Calculated properties

| crystal | space group | system | theory | N(E) within ~0.2 eV of E_F [states/eV per atom] |
|---|---|---|---|---|
| tetragonal La3AuZn2 | P4/mmm | (110)-oriented surface, 5.3 Å film | HSE06 hybrid DFT | 1.152 |
| monoclinic VTaC2 | C2/m | (100)-oriented surface, 6.5 Å film | vdW-DF | 0.512 |